First-principles data

Calculations on AgCoRhF6 [P312] with r2SCAN+U yield a NV (300 K) of 2.7e+20 per cm³, a VB1–VB2 splitting in the spin channel of the VBM of 0.00 eV and a splitting between the highest spin-up and highest spin-down valence states of 0.08 eV.